transition state of the gas-phase ligand exchange Ir(acac)(cod) + Al(CH3)3 → Ir(CH3)(cod) + Al(acac)(CH3)2, singlet path, step 1 of 2; acac: acetylacetonate, cod: 1,5-cyclooctadiene
functional: ωB97X-D3(BJ)
Ir-O bond length (bond that breaks during the reaction): 2.09 Å
MBO(Ir–O) for the bond broken during the reaction: 0.57
Al-C bond length (bond that breaks during the reaction): 1.99 Å
MBO(Al–C) for the bond broken during the reaction: 0.95
Ir–C distance (bond formed in the reaction): 2.93 Å
Mayer bond order of the Ir–C bond formed in the reaction: 0.16

transition state of the gas-phase protolysis Ir(hfac)(CO)2 + N2H4 → Ir(NH2NH)(CO)2 + Hhfac, singlet path, step 1 of 2; Hhfac: hexafluoroacetylacetone (enol), hfac: hexafluoroacetylacetonate
functional: ωB97X-D3(BJ)
Ir-O bond length (bond that breaks during the reaction): 2.39 Å
MBO(Ir–O) for the bond broken during the reaction: 0.10
H-N bond length (bond that breaks during the reaction): 1.03 Å
MBO(H–N) for the bond broken during the reaction: 0.91
Ir–N distance (bond formed in the reaction): 2.10 Å
Mayer bond order of the Ir–N bond formed in the reaction: 0.86